Q: What does r2SCAN, harmonic give for Cu6InO8 (Fm-3m)?
A: The min. optical phonon freq. at Γ (DFT-r2SCAN, neg. if imag.) is 122 cm^-1, the largest vibrational wavenumber at the Brillouin-zone centre (r2SCAN, LO shift omitted) is 591 cm^-1, the DFT (r2SCAN) frequency of the lowest-lying period-doubling lattice mode (imaginary taken as negative) is 71 cm^-1, the r2SCAN most negative phonon frequency (0 if no imaginary modes) is 0 cm^-1, the maximum phonon frequency (r2SCAN) is 591 cm^-1 and the average phonon frequency ⟨ω⟩ calculated with r2SCAN is 344 cm^-1.

Task: estimate the DFT-r2SCAN result for TaWB2 (Amm2).
Answer: volume 11 Å^3/atom

Q: What does r2SCAN+rVV10 give for orthorhombic CoTe2 (No. 58)?
A: The ΔHf is -0.2 eV per atom.
In the lab, it shows a formation enthalpy of -19.5 kcal/mol (measured at 603-723 K, corrected to 298 K with estimated heat capacity change, emf cell).

Q: What does G0W0@r2SCAN, with the vacuum from r2SCAN give for the (0001) Nb2Ba4O9 surface (No. 176)?
A: The quasiparticle ionisation energy (IE) from G_0W_0 is 4.58 eV and the EA (G0W0) is -1.07 eV.

Q: What does DFT-r2SCAN give for a neutral N vacancy in CeMoN2 (Pnma)?
A: The net magnetic moment of the vacancy supercell relative to the pristine supercell is 0.00 Bohr magnetons.

Task: estimate the DFT-r2SCAN result for Co4Fe5 (No. 139).
Answer: average energy of a set of vacancies 2.05 eV

Task: estimate the DFT-r2SCAN result for Ru5TaHf4 (No. 123) (remark: 64% if the elements aren't told apart).
Answer: Wulff area ratio A_{hkl}/A_total for the dominant form 39 %

Q: What does r2SCAN+rVV10 give for the (100) surface of rock-salt SnTe (Fm-3m)?
A: The surface formation energy is 0.3 J/m^2.

Q: What does a hydrogen-like model (on r2SCAN+rVV10's band mass) give for an interstitial Mg atom in Cd5TeSe4 (No. 156) (remark: a hydrogen-like estimate)?
A: The donor level below the CBM is 0.02 eV and the ionisation energy of the defect's deepest level with respect to the closer band edge is 0.07 eV.

Q: What does DFT-r2SCAN give for Sc3OsC4 (Immm)?
A: The D_calc is 6.72 g/cm3, the decomposition energy ΔEd (compound minus competing phases) is 2 meV/atom, the energy of cohesion is 6.88 eV per atom and the DOS(EF) is 0.28 per eV per atom.

Q: What does DFT-HSE06 give for HgRb4Se3 (No. 9)?
A: The calculated lowest direct bandgap is 2.49 eV.

Task: estimate the DFT-r2SCAN result for the (105) Au3Ca5 surface (No. 140) (remark: perhaps lowered by a distortion).
Answer: surface formation energy 0.7 J/m^2